First-principles data

Q: What does HSE06 on r2SCAN geometries give for a Zn atom (neighbours O at 1.97, 1.98, 1.99, 2.20 and 2.33 Å; nearest metal Ga at 2.90 Å; 4.15 Å from the defect) at an O vacancy holding one H (charge 0; as H on metal; the missing O was bonded to 2 Ga and 1 Zn; nearest metals Ga at 1.7 Å, Ga at 1.8 Å, Zn at 2.4 Å, Ga at 2.9 Å and Ga at 3.1 Å) in amorphous Ga-Zn mixed oxide with a molar Ga-to-Zn ratio of 5:1 (remark: a learned potential made the glass; this form is never the stable one in HSE06)?
A: The N_s↑ − N_s↓ in the atom's PAW sphere is 0.002 electrons, the n_p↑ − n_p↓ within the atomic PAW sphere is 0.002 electrons and the d-projected spin population within the atomic PAW sphere is 0.001 electrons.

Q: What does HSE06 on r2SCAN geometries give for a Ga atom (neighbours O at 1.77, 1.83 and 1.93 Å; H at 1.75 Å; nearest metal Ga at 3.14 Å; 1.75 Å from the defect) with the most spin in its sphere at an O vacancy holding two H (charge +1; as H2; the missing O was bonded to 1 In and 2 Ga; nearest metals Ga at 1.9 Å, Ga at 2.2 Å, In at 2.4 Å, Ga at 3.3 Å and Ga at 3.6 Å) in amorphous In-Ga mixed oxide with a molar In-to-Ga ratio of 1:5 (remark: a learned potential made the glass; this form is never the stable one in HSE06)?
A: The N_s↑ − N_s↓ in the atom's PAW sphere is 0.071 electrons, the n_p↑ − n_p↓ within the atomic PAW sphere is 0.106 electrons and the d-projected spin population within the atomic PAW sphere is 0.017 electrons.

Task: estimate the HSE06 on r2SCAN geometries result for an O atom (neighbours Ga at 1.83 Å (which has 4 O), Ga at 1.87 Å (5 O), Ga at 2.21 Å (5 O); 2.31 Å from the defect) at interstitial H (charge 0; as unbonded H; nearest metals Ga at 2.4 Å, Ga at 2.4 Å, Ga at 2.5 Å, Ga at 2.7 Å and Ga at 3.0 Å) in amorphous form of Ga2O3 (remark: a learned potential made the glass; this form is never the stable one in HSE06).
Answer: N_s↑ − N_s↓ in the atom's PAW sphere 0.004 electrons and n_p↑ − n_p↓ within the atomic PAW sphere 0.051 electrons

Q: What does LAK on r2SCAN geometries give for an O atom (neighbours Ga at 1.86 Å (which has 4 O), Ga at 1.87 Å (4 O), Zn at 2.01 Å (4 O); 2.56 Å from the defect) at interstitial H (charge 0; as H on metal; nearest metals Zn at 1.7 Å, Zn at 2.0 Å, Ga at 3.0 Å, Ga at 3.1 Å and Ga at 3.1 Å) in amorphous Ga-Zn mixed oxide with a molar Ga-to-Zn ratio of 1:1 (remark: a learned potential made the glass; this form is never the stable one in HSE06)?
A: The N_s↑ − N_s↓ in the atom's PAW sphere is 0.006 electrons and the n_p↑ − n_p↓ within the atomic PAW sphere is 0.087 electrons.

Task: estimate the HSE06 on r2SCAN geometries result for an O atom (neighbours Ga at 2.00 Å (which has 5 O), Zn at 2.15 Å (5 O), In at 2.16 Å (4 O), In at 2.44 Å (6 O); 3.36 Å from the defect) at an O vacancy (charge +1; the missing O was bonded to 3 In and 1 Zn; nearest metals In at 2.0 Å, Zn at 2.1 Å, In at 2.2 Å, In at 2.6 Å and Zn at 3.6 Å) in amorphous mixed oxide of indium, gallium and zinc in the atomic proportions 2:1:2 (remark: a learned potential made the glass; this form is never the stable one in HSE06).
Answer: N_s↑ − N_s↓ in the atom's PAW sphere 0.004 electrons and n_p↑ − n_p↓ within the atomic PAW sphere 0.043 electrons

Task: estimate the LAK on r2SCAN geometries result for an H atom (neighbours In at 1.92 Å (which has 3 O), In at 1.93 Å (4 O); nearest O at 2.59 and 2.63 Å) at an O vacancy holding one H (charge 0; as H on metal; the missing O was bonded to 2 In and 1 Zn; nearest metals In at 1.8 Å, In at 2.0 Å, In at 2.6 Å, Ga at 3.2 Å and Ga at 3.3 Å) in amorphous InGaZnO4 cooled from the melt at 270 K/ps (remark: a learned potential made the glass; this form is never the stable one in HSE06).
Answer: N_s↑ − N_s↓ in the atom's PAW sphere 0.015 electrons

Q: What does DFT (r2SCAN) give for an H atom (neighbours Zn at 1.83 Å (which has 3 O), In at 1.88 Å (5 O); nearest O at 2.58 and 2.62 Å) at an O vacancy holding one H (charge 0; as H on metal; the missing O was bonded to 2 In and 2 Zn; nearest metals In at 1.9 Å, Zn at 2.0 Å, Zn at 2.2 Å, In at 2.7 Å and Zn at 3.5 Å) in amorphous mixed oxide of indium, gallium and zinc in the atomic proportions 1:1:2 (remark: a learned potential made the glass; this form is never the stable one in HSE06)?
A: The N_s↑ − N_s↓ in the atom's PAW sphere is 0.016 electrons.

Q: What does HSE06 on r2SCAN geometries give for an H atom (neighbours Ga at 1.58 Å (which has 3 O), In at 2.20 Å (5 O); nearest O at 2.69 and 2.73 Å) at an O vacancy holding one H (charge 0; as H on metal; the missing O was bonded to 2 In and 1 Ga; nearest metals Ga at 1.6 Å, In at 2.2 Å, In at 2.7 Å, Ga at 3.1 Å and Ga at 3.4 Å) in amorphous In-Ga mixed oxide with a molar In-to-Ga ratio of 1:2 (remark: a learned potential made the glass; this form is never the stable one in HSE06)?
A: The N_s↑ − N_s↓ in the atom's PAW sphere is 0.007 electrons.

Q: What does LAK on r2SCAN geometries give for an In atom (neighbours O at 2.07, 2.09, 2.12, 2.19 and 2.20 Å; nearest metal Ga at 3.00 Å; 4.5 Å from the defect) at an O vacancy (charge +1; the missing O was bonded to 3 Ga; nearest metals Ga at 1.7 Å, Ga at 2.1 Å, Ga at 2.4 Å, Ga at 3.4 Å and In at 3.6 Å) in amorphous In-Ga-Zn oxide (In:Ga:Zn = 1:4:1) (remark: a learned potential made the glass; this form is never the stable one in HSE06)?
A: The N_s↑ − N_s↓ in the atom's PAW sphere is 0.001 electrons, the n_p↑ − n_p↓ within the atomic PAW sphere is 0.000 electrons and the d-projected spin population within the atomic PAW sphere is 0.001 electrons.

Task: estimate the LAK on r2SCAN geometries result for an H atom (neighbours Zn at 1.64 Å (which has 3 O), Ga at 1.80 Å (4 O); nearest O at 2.51 and 2.56 Å) at an O vacancy holding one H (charge 0; as H on metal; the missing O was bonded to 1 In, 1 Ga and 2 Zn; nearest metals Ga at 1.6 Å, Zn at 1.9 Å, In at 2.6 Å, Zn at 2.6 Å and Zn at 3.6 Å) in amorphous mixed oxide of indium, gallium and zinc in the atomic proportions 1:3:2 (remark: a learned potential made the glass; it may ionize in a larger cell; this form is never the stable one in HSE06).
Answer: N_s↑ − N_s↓ in the atom's PAW sphere 0.002 electrons

Task: estimate the LAK on r2SCAN geometries result for an In atom (neighbours O at 2.01, 2.09, 2.12 and 2.18 Å; nearest metal Zn at 2.92 Å; 2.03 Å from the defect) at an O vacancy (charge +1; the missing O was bonded to 2 In, 1 Ga and 1 Zn; nearest metals Ga at 1.8 Å, In at 2.0 Å, Zn at 2.4 Å, In at 2.7 Å and In at 3.6 Å) in amorphous mixed oxide of indium, gallium and zinc in the atomic proportions 5:1:6 (remark: a learned potential made the glass; this form is never the stable one in HSE06).
Answer: N_s↑ − N_s↓ in the atom's PAW sphere 0.022 electrons, n_p↑ − n_p↓ within the atomic PAW sphere 0.029 electrons and d-projected spin population within the atomic PAW sphere 0.017 electrons

Task: estimate the HSE06 on r2SCAN geometries result for an H atom (neighbours Zn at 1.71 Å (which has 3 O), Ga at 1.76 Å (4 O); nearest O at 2.45 and 2.56 Å) at an O vacancy holding one H (charge 0; as H on metal; the missing O was bonded to 2 Ga and 2 Zn; nearest metals Zn at 1.7 Å, Ga at 2.1 Å, Zn at 2.4 Å, Ga at 2.5 Å and Ga at 3.5 Å) in amorphous Ga-Zn oxide (Ga:Zn = 2:1) (remark: a learned potential made the glass; this form is never the stable one in HSE06).
Answer: N_s↑ − N_s↓ in the atom's PAW sphere 0.001 electrons

Q: What does HSE06 on r2SCAN geometries give for an O atom (neighbours Ga at 1.91 Å (which has 5 O), In at 2.10 Å (4 O), In at 2.22 Å (6 O), In at 2.31 Å (6 O); 3.32 Å from the defect) at an O vacancy (charge +1; the missing O was bonded to 1 In and 2 Ga; nearest metals Ga at 1.7 Å, In at 1.9 Å, Ga at 2.6 Å, Ga at 3.3 Å and In at 3.4 Å) in amorphous In-Ga mixed oxide with a molar In-to-Ga ratio of 1:1 (remark: a learned potential made the glass; this form is never the stable one in HSE06)?
A: The N_s↑ − N_s↓ in the atom's PAW sphere is 0.003 electrons and the n_p↑ − n_p↓ within the atomic PAW sphere is 0.051 electrons.

Q: What does DFT (r2SCAN) give for an H atom (neighbours In at 1.86 Å (which has 4 O), In at 2.01 Å (5 O); nearest O at 2.75 and 2.77 Å) at an O vacancy holding two H (charge +1; as two H on metals; the missing O was bonded to 2 In, 1 Ga and 1 Zn; nearest metals In at 2.1 Å, In at 2.1 Å, Ga at 2.3 Å, Zn at 2.8 Å and Ga at 3.3 Å) in amorphous mixed oxide of indium, gallium and zinc in the atomic proportions 3:1:2 (remark: a learned potential made the glass; this form is never the stable one in HSE06)?
A: The N_s↑ − N_s↓ in the atom's PAW sphere is 0.001 electrons.

Q: What does HSE06 on r2SCAN geometries give for an O atom (neighbours Zn at 1.92 Å (which has 3 O), Zn at 1.93 Å (4 O), Zn at 1.96 Å (4 O), Zn at 2.05 Å (5 O); 3.56 Å from the defect) at an O vacancy (charge +1; the missing O was bonded to 1 Ga and 3 Zn; nearest metals Zn at 2.0 Å, Zn at 2.1 Å, Zn at 2.3 Å, Zn at 3.0 Å and Ga at 3.0 Å) in amorphous Ga-Zn mixed oxide with a molar Ga-to-Zn ratio of 1:2 (remark: a learned potential made the glass; this form is never the stable one in HSE06)?
A: The N_s↑ − N_s↓ in the atom's PAW sphere is 0.004 electrons and the n_p↑ − n_p↓ within the atomic PAW sphere is 0.042 electrons.

Task: estimate the HSE06 on r2SCAN geometries result for an O atom (neighbours Ga at 1.85 Å (which has 5 O), Zn at 2.06 Å (5 O), In at 2.11 Å (4 O), In at 2.20 Å (6 O); 3.52 Å from the defect) at an O vacancy holding one H (charge 0; as H on metal; the missing O was bonded to 3 In; nearest metals In at 2.0 Å, In at 2.1 Å, In at 2.1 Å, Ga at 3.5 Å and In at 3.8 Å) in amorphous mixed oxide of indium, gallium and zinc in the atomic proportions 3:1:1 (remark: a learned potential made the glass; it may ionize in a larger cell; this form is never the stable one in HSE06).
Answer: N_s↑ − N_s↓ in the atom's PAW sphere 0.012 electrons and n_p↑ − n_p↓ within the atomic PAW sphere 0.079 electrons